Crystal; Case; Theory; Remark; ΔE_seg referenced to the film's central layers (negative if exothermic) [eV per La]
freestanding Hf0.5Zr0.5O2 membrane with (-111) faces and 6 cation layers, derived from the monoclinic P21/c polymorph; Hf and Zr in alternate planes, bare, doped with 1 La for Hf and 1 F for O per 44 Å² cell, dopants in the outermost cation layer; r2SCAN on r2SCAN+rVV10 geometries; the same calculation in r2SCAN+rVV10 missed its lab check; -2.500
slab model of the orthorhombic Pca21 HfO2 (111) surface (free-standing, 6 cation layers); polar axis c, with 1 × (OH⁻ added on the positive face and H⁺ added on the negative face), doped with 2 La for Hf and 1 O vacancy per 45 Å² cell, dopants in the outermost cation layer at the polarization's negative face; r2SCAN on r2SCAN+rVV10 geometries; "the same calculation in r2SCAN+rVV10 missed its lab check; includes a lasting rearrangement of the host"; -1.099